tetragonal Sc$_5$Mg$_2$Pd$_2$Ga (P4/mbm) / DFT (r2SCAN) / ρλ along the worst axis: 27.1 ×10⁻¹⁶ Ω m²
orthorhombic SmAuAl (Pnma) / DFT (r2SCAN) / ρλ along the worst axis: 29.5 ×10⁻¹⁶ Ω m²
orthorhombic Mg$_3$AuZn (Imma) / DFT (r2SCAN) / ρλ along the worst axis: 21.6 ×10⁻¹⁶ Ω m²
orthorhombic SrCu$_5$In$_2$ (Immm) / DFT (r2SCAN) / ρλ along the worst axis: 15.4 ×10⁻¹⁶ Ω m²